Calculations on H in an interstitial position neighboring C in an interstitial position in diamond cubic Si (charge 0, spin 1/2, about C1 symmetry, nucleus: Si with 4 Si at 2.37 to 2.44 Å, 3.34 Å from the atom with the most spin) with DD-PBE0 on HSE06 geometries (remark: the isotropic part lacks core polarization) yield a ²⁹Si isotropic hyperfine coupling constant of -58.7 MHz and an A_dip(²⁹Si) (A∥ = A_iso + 2A_dip) of 2.03 MHz.
With DD-PBE0 on HSE06 geometries, we obtain for O in an interstitial position neighboring a C interstitial in 4H-SiC [#186] (4H polytype, charge +1, spin 1/2, about Cs symmetry, nucleus: Si with 4 C at 1.85 to 1.89 Å, 2.46 Å from the atom with the most spin, mean of 2 alike) (remark: the isotropic part lacks core polarization) a ²⁹Si isotropic hyperfine coupling constant of -35.7 MHz and an A_dip(²⁹Si) (A∥ = A_iso + 2A_dip) of -4.07 MHz.